First-principles data

compound; symmetry; method; shear modulus [GPa]; Young's modulus [GPa]
Ba₃Sn₂(BO₃)₃Br; C222₁, orthorhombic; r²SCAN+rVV10; 22; 57